Computed values

trigonal Ca(BrO₃)₂ (#147) was studied in r2SCAN meta-GGA, where its shear modulus G equals 17 GPa and its Young's modulus E equals 43 GPa. monoclinic Li₁₁FeCr₂Ti₄O₁₈ (#12) was studied in r2SCAN+U, where its shear modulus G equals 78 GPa and its Young's modulus E equals 193 GPa.